| crystal | space group | case | method | remark | strain along the (001) plane normal [%] |
|---|---|---|---|---|---|
| Co1 La2 O4 | I4/mmm | -2.4% biaxial strain in the (001) plane | PBEsol | - | 2.090 |
| Cu1 O4 Sn3 | P4mm | -1.6% biaxial strain in the (001) plane | r2SCAN+D3(BJ) | - | 1.473 |
| As4 In5 P1 | I-4m2 | +4.5% biaxial strain in the (001) plane | PBE | - | -4.944 |
| Br2 Pb1 | P42/mnm | +0.5% biaxial strain in the (001) plane | PBEsol | - | -0.641 |
| Fe2 Ir1 Pd1 | P4/mmm | +1.6% biaxial strain in the (001) plane | PBE | - | -1.824 |
| L10 FePt | P4/mmm | +1% biaxial strain in the (001) plane | PBEsol | - | -1.046 |
| Zr2GeSiS2 | P-4m2 | -1.6% biaxial strain in the (001) plane | PBEsol | - | 1.001 |
| Ag1 Al1 Cu1 Pt1 | Pmmm | +2% biaxial strain in the (001) plane | PBEsol | doubtful | -2.309 |